DFT (PBEsol) predicts that Pd2Zr3LiN [Fd-3m] has a rigidity modulus of 64 GPa and a Young's modulus of elasticity of 169 GPa.
DFT (r2SCAN) predicts that Pt2Ta [Immm] has a rigidity modulus of 112 GPa and a Young's modulus of elasticity of 297 GPa.
DFT (r2SCAN) gives Zr6In2C3S6 [P-31m] a rigidity modulus of 46.9 GPa and a Young's modulus of elasticity of 113 GPa.
DFT (r2SCAN) predicts that CsMg2RhTa3O12H [P-1] has a rigidity modulus of 33 GPa and a Young's modulus of elasticity of 90 GPa.
DFT (r2SCAN) gives MoVZn2LiO8 [R3] a rigidity modulus of 16 GPa and a Young's modulus of elasticity of 41 GPa.
DFT (r2SCAN) predicts that SrLiAs [P-6m2] has a rigidity modulus of 32 GPa and a Young's modulus of elasticity of 76 GPa.
DFT (r2SCAN) predicts that OsRe10C3N2 [P3m1] has a rigidity modulus of 252 GPa and a Young's modulus of elasticity of 630 GPa.
r²SCAN+U gives Fe2Ba2GeO7 [Cc] a rigidity modulus of 29 GPa and a Young's modulus of elasticity of 76 GPa.
DFT (PBEsol) gives Zr5Bi2O13 [P21/c] a rigidity modulus of 63 GPa and a Young's modulus of elasticity of 157 GPa.
DFT (r2SCAN) predicts that Zr10ON10 [P1] has a rigidity modulus of 147 GPa and a Young's modulus of elasticity of 365 GPa.
r²SCAN+rVV10 gives Mo3MgS4 [P-1] a rigidity modulus of 45 GPa and a Young's modulus of elasticity of 112 GPa.
DFT (r2SCAN) predicts that Be2GeSiN4 [I-4] has a rigidity modulus of 169 GPa and a Young's modulus of elasticity of 402 GPa.